Sr2ZnMoO6 (P21/c)
functional: DD-r2SCANH with spin-orbit coupling
DD-r²SCANH Eg(min. direct) − Eg(fundamental): 0.19 eV